Computed values

[r2SCAN+rVV10] PtNiS2Cl2 (P-3m1): heat of formation = -0.78 eV per atom
[strained cells' levels (r2SCAN, without spin-orbit coupling)] Ir7SnCuBi4Se11 (R3), temperature: 600, bands: hse06, carriers: electrons, doping: 19: deformation potential Ξ of the conduction band = 3.6 eV
[r²SCAN] CdPbF6 (R-3), (01-12) surface plane: ionization potential = 10.06 eV
[r2SCAN+rVV10] CdGa2SnP4 (I-42m): largest eigenvalue of κ_lat (r2SCAN, phonon BTE, T = 300 K) = 27.38 W/m·K
[r²SCAN] OsFeNbTaSb2 (Pmm2), (010) surface plane, without spin polarization (remark: may be polar): γ_surf = 2.14 J/m2
[r2SCAN+rVV10] AlSiCN (P3m1): heat of formation = -0.96 eV per atom
[r²SCAN] SnIn2Cd (P4/mmm), (212) surface plane (remark: perhaps lowered by a distortion): γ_surf = 0.32 J/m2
[r2SCAN, with independent particles] WTaSi4 (P4/mmm): thin-film extinction coefficient (k) at λ = 365 nm = 2.39, film n at 365 nm = 3.96
[HSE06] delafossite CuRhO2 (R-3m), temperature: 300: lattice thermal conductivity along the most conductive direction at 300 K from the Boltzmann transport equation with HSE06 = 116.50 W/m·K, mean lattice contribution to the thermal conductivity at 300 K with all elements monoisotopic (Boltzmann equation, HSE06) = 115.04 W/m·K, relative weight of the four-phonon channel in the scattering of phonons that carry heat, from HSE06-based Boltzmann transport at 300 K = 12.5 %, HSE06 BTE mean free path Λ_50 at 50% thermal conductivity accumulation at 300 K = 145.9 nm, κ_lat (a axis, 300 K, HSE06 BTE) = 116.50 W/m·K, phononic thermal conductivity κ_ph parallel to the crystallographic b axis at 300 K from the BTE at the HSE06 level = 116.50 W/m·K
[r²SCAN] AlTiTaO6 (P42nm): calculated density = 6.29 g/cm^3, energy relative to competing phases = 25 meV atom⁻¹, atomization energy per atom = 6.92 eV per atom
[r2SCANh] Au2AgNa2KSe3 (C2/m): electronic contribution to the dielectric constant = 4.49, lowest Γ-point optical vibrational wavenumber = -12 cm-1, maximum phonon frequency ω_max at Γ (with NAC) = 258 cm-1
[PBEsol] LuPd2Ag2 (Cmmm): heat of formation = -0.59 eV per atom